Calculated properties

- Cl-covered Si₀.₅Ge₀.₅(100) surface (2×1, 1 Cl on each dimer atom), etch step (*Si)2SiCl2 + HCl(g) → (*Si)SiCl3 + *SiH (HCl breaking the Si-Si back bond; once the site has reacted with 1 HCl), at the Si that starts bonded to Cl at 2.06, Cl at 2.07, Si at 2.36 and Si at 2.38 Å, whose 2.38 Å bond breaks, 1.22 nm² cell: r2SCAN+rVV10 (remark: includes the strain of a crowded layer; one random arrangement of the alloy; other bonds change too) dipole change Δμ per cell along the outward surface normal (TS minus starting surface) -0.02 e Å, Hirshfeld charge on the reacting Cl atom at the transition state -0.08 e, Hirshfeld charge on the reacting H atom at the transition state -0.02 e
- (101) face of α-cristobalite (SiO₂) bearing 4.9 single silanols (≡Si–OH) per square nanometre, reaction O-In(NMe2)2* + NH3 → O-In(NH2)(NMe2)* + HNMe2 (co-reactant's ligand exchange; following O-H* + In(NMe2)3 → O-In(NMe2)2* + HNMe2; the grafted In is bonded to one O and one OH of the surface), 1.63 nm² cell: r2SCAN+rVV10 (remark: the saddle covers only a later part of the step; the starting surface has a lower form) outward dipole change Δμ per cell (TS − initial surface) 0.22 e Å